Simulation summary

At the HSE06 level, ordered Sr0.2Ca0.8O (space group C2/m, #12) shows a theoretical band gap of 5.17 eV.
At the r2SCAN level, Zr3NbO(100) surface (space group Pm-3m, #221) shows a surface energy γ of 1.73 J m-2.
According to PBEsol, La7Ti8RuSb8O48 (space group C2, #5) has a formation energy per atom of -2.51 eV per atom.
At the r²SCAN+rVV10 level, Sc4AuGa3(112) surface (space group P4/mmm, #123) shows an E_vac − E_F of 3.85 eV.
At the r2SCAN level, Ba8Nb7ReO28 (space group Cm) (remark: the magnetic order is undecided) shows a maximum magnetic moment on an individual atom of 0.74 Bohr magnetons, a saturation magnetization of 0.03 T and an energy change from FM to the most stable non-FM ordering of 0.0 meV per magnetic atom.
According to r2SCAN, Gd8Lu7IrO24 (space group P-1, #2) has a formation energy per atom of -3.55 eV per atom.
At the HSE06 level, PdHfF6 (space group R-3) shows a theoretical lowest direct bandgap of 4.43 eV and a bandgap calculated with spin–orbit coupling (SOC) of 4.33 eV.
According to r2SCAN, ZrVW (space group Imma, #74) has a formation energy per atom of -0.07 eV per atom.